tetragonal Be4Te3Se (#115), (114) surface | r2SCAN+rVV10 | surface energy: 0.57 J/m2
ZrTaO4 (C2/m) | r2SCAN, without spin-orbit coupling, over all directions | mean electron effective mass: 1.17 m_e
chalcopyrite magnesium silicon arsenide (#122) | HSEsol, of the electrons alone, at long wavelengths | birefringence: 0.052 | refractive index: 2.925
GaGeO3 (Cc), wavelength: 193, thickness: 2000, diameter: 50, bias: 3, gap: HSE06, bands: semilocal | a photodiode's simulation (drift-diffusion, with HSE06's gap and AMSET on r2SCAN's bands) | photodiode bandwidth: 0.32 GHz | quantum efficiency at 193 nm: 100 % | bandwidth-efficiency product: 0.32 GHz | saturation current density: 22.7 A/cm²
cubic CoNi3Si8 (#221), (110) surface, no spin | r2SCAN meta-GGA | surface energy: 1.51 J/m2
LuMoO4 (P2/c) | r2SCAN, with HSE06's ε∞ | highest vibration at Γ, with the longitudinal shift: 853 cm⁻¹
cubic Pd16S7 (#217) | r2SCAN meta-GGA | resistivity at 300 K of a square wire 8 nm wide in r2SCAN, with any correction for spin-orbit coupling: 224.2 μΩ cm | Drude lifetime of the electrons at 300 K in r2SCAN, with any correction for spin-orbit coupling: 7.3 fs | phonon-limited resistivity at 77 K by Ziman's formula in r2SCAN, with any correction for spin-orbit coupling: 34.52 μΩ cm | plasma energy in r2SCAN, with any correction for spin-orbit coupling: 1.89 eV | rise of the phonon-limited resistivity with temperature at 300 K: 0.357 % per K | ratio of the highest to the lowest resistivity by direction in r2SCAN, with any correction for spin-orbit coupling: 1.00
SrFe2OS2 (Pmmn) | r2SCAN with the gap of HSE06, with independent particles | film's extinction coefficient k at 248 nm: 0.89 | film's refractive index n at 248 nm: 2.37